We ran PBEsol on NbTa2 in P-3m1, No. 164 and found that its density of states within about 0.2 eV of the Fermi level is 1.296 states/eV per atom and its mean Fermi velocity is 4.572 10⁵ m/s.